First-principles data

cerium-doped HfO₂, monoclinic P21/c polymorph, 12.5% cation-site doping, film constrained in plane to the (111) net of the polar phase, biaxially strained by +2%, own lowest-energy orientation, alloy modeled by one Hf₂₈Ce₄O₆₄ SQS by LDA (remark: not checked against measurements) → mean static k value at fixed strain 20.7, strain-clamped static relative permittivity normal to the film, long axis at about 55° and twofold axis at about 55° to the normal, which lies in the obtuse angle 21.5, average high-frequency dielectric constant ε_∞ 5.50, lowest principal clamped static permittivity ε^S 18.1, second-largest principal static permittivity at constant strain 21.3, largest eigenvalue of the static dielectric tensor at fixed strain 22.6
amorphous phase of Al₃Ta, quenched from the melt by r2SCAN on PBEsol geometries (remark: a learned potential made the glass) → total DOS per atom at the Fermi energy 0.41 states/(eV atom), energy above the I4/mmm crystal 0.306 eV/atom
isolated slab with 2 metal-atom layers built from bulk ferroelectric Pca21 HfO₂ in the (111) orientation, polar c axis, 4 O replaced by 2 F apiece on each surface per 45 Å² cell, faces labeled by the as-cut polarization by r2SCAN+rVV10 (remark: not checked against measurements; the film left that phase as it relaxed, and what it became depends on the search; the phase may yet survive in DFT) → ECoN in cation layer 1 (numbered from the positive face of the polarization) 6.9, ECoN in cation layer 2 (numbered from the positive face of the polarization) 6.6
slab of Si(111) whose top-layer atoms are each capped with one H, etch step (*Si)GeH2(OH) → *SiH + GeH(OH)(g) (GeH(OH) leaving), lateral cell size: 1.15 nm² by rev-vdW-DF2//r2SCAN+rVV10 (remark: not checked against measurements) → reaction energy (to the adsorbed products, before desorption) 0.92 eV
amorphous SiO2 with 4.1 OH per nm², C atom (in a molecule with no bond to the surface; bonded to O and Co; one of 2 alike) of intact adsorbed CoCp(CO)2, coverage 0.69 per nm² by PBEsol ΔSCF on r2SCAN+rVV10 geometries (remark: not checked against measurements; one small patch, and a learned potential made the glass; the surface is metastable, as it has a lower form) → core-level C 1s binding-energy shift (relative to C bonded to O and Co in gaseous CoCp(CO)2) -0.32 eV
amorphous InGaZnO₄ quenched at 3 K/ps, In atom (bonded to 6 O; 3.92 Å from the defect) at an O vacancy holding one H (charge -1; as H on metal; the missing O was bonded to 2 In and 1 Zn; nearest metals In at 1.8 Å, In at 1.8 Å, Zn at 2.0 Å, Ga at 3.0 Å and Ga at 3.4 Å) by r²SCAN (remark: such values missed their lab check, which had only other elements; a learned potential made the glass; metals trap two of the electrons, and in HSE06 such forms are almost never as stable as charge +1; the sign means little, as η is near 1) → QCC C_Q for In-115 -137 MHz, quadrupolar asymmetry 0.91
the reaction CH2CCC* → CH2C* + C2* on Ru(10-15) by rev-vdW-DF2 → d(C–C) at the saddle point for the bond being cleaved 1.89 Å, magnitude of the TS imaginary frequency with the slab atoms held fixed 576 cm-1, Q_ads^TS (Bader, net) -1.37 e, ZPVE correction to the forward barrier height -0.13 eV
clean W(110) surface, reaction SiH3(nBu) → C4H11Si* + H* (by C-H scission; SiH3(nBu) = butylsilane), in-plane cell area 1.13 nm², pressure of the gas 10 Pa by transition-state theory on rev-vdW-DF2//r2SCAN+rVV10 (remark: this method missed its lab check on sticking probabilities; a lower path may exist; with estimated vibrations) → log10[k(250 °C)/s⁻¹] for the adsorbed precursor state reacting 5.9